Simulation summary

Crystal, Space group, Theory, Remark, Result
B₁₃Cs₃H₁₆, #195, r2SCAN meta-GGA, has imaginary modes, most imaginary phonon frequency -79 cm-1; highest phonon frequency 2646 cm-1
Ag₃F₈Hf, #221, r2SCAN meta-GGA, has imaginary modes, most imaginary phonon frequency -207 cm-1
Rb2KCoF6, C2/m, r2SCAN+U, has imaginary modes, most imaginary phonon frequency -21 cm-1; highest phonon frequency 549 cm-1; highest longitudinal phonon frequency at gamma 549 cm-1
thortveitite-type nickel pyroarsenate, -, r2SCAN+U, has imaginary modes, most imaginary phonon frequency -96 cm-1; highest phonon frequency 1095 cm-1; highest longitudinal phonon frequency at gamma 1095 cm-1
F₆MoNa, #12, r2SCAN+U, has imaginary modes, most imaginary phonon frequency -19 cm-1; highest phonon frequency 725 cm-1; highest longitudinal phonon frequency at gamma 725 cm-1
hexagonal tungsten trioxide, #191, r2SCAN meta-GGA, has imaginary modes, most imaginary phonon frequency -308 cm-1; highest phonon frequency 1043 cm-1
FeInIrTi, #216, r2SCAN meta-GGA, has imaginary modes, most imaginary phonon frequency -112 cm-1; highest phonon frequency 255 cm-1
MnOSb, #129, r2SCAN+rVV10, has imaginary modes, most imaginary phonon frequency -45 cm-1; highest phonon frequency 535 cm-1
Bi₄MnSe₇, #8, r2SCAN+rVV10, has imaginary modes, most imaginary phonon frequency -10 cm-1; highest phonon frequency 223 cm-1; highest longitudinal phonon frequency at gamma 223 cm-1
Cu2Te2Se5, C2/m, r2SCAN+rVV10, has imaginary modes, most imaginary phonon frequency -52 cm-1
CuInO₃SSr₂, #129, r2SCAN meta-GGA, has imaginary modes, most imaginary phonon frequency -91 cm-1; highest phonon frequency 733 cm-1; highest longitudinal phonon frequency at gamma 686 cm-1
CaLa₂N₆Ta₂, #139, r2SCAN meta-GGA, has imaginary modes, most imaginary phonon frequency -32 cm-1; highest phonon frequency 929 cm-1; highest longitudinal phonon frequency at gamma 832 cm-1
Ti2Cu3, I4/mmm, r2SCAN meta-GGA, has imaginary modes, most imaginary phonon frequency -66 cm-1; highest phonon frequency 284 cm-1
AlYZn, #194, r2SCAN meta-GGA, has imaginary modes, most imaginary phonon frequency -120 cm-1; highest phonon frequency 322 cm-1
B₂Se₆Sr, #64, r2SCAN+rVV10, has imaginary modes, most imaginary phonon frequency -26 cm-1; highest phonon frequency 687 cm-1
CuInSe₂TeZr, #63, r2SCAN+rVV10, has imaginary modes, most imaginary phonon frequency -20 cm-1